rev-vdW-DF2 predicts that CH3C(O)O* + O* → CH2C(O)O* + OH* on Ir(211) (remark: this method missed its lab check) has an activation energy Ea (reference: reactants adsorbed separately) of 2.09 eV.

optB88-vdW//rev-vdW-DF2 predicts that the NiCl2* + H* → NiCl* + HCl* step on the (110) surface of NiAl with mixed Al/Ni termination (remark: the same calculation in rev-vdW-DF2 missed its lab check) has an activation energy Ea (reference: reactants adsorbed separately) of 1.42 eV.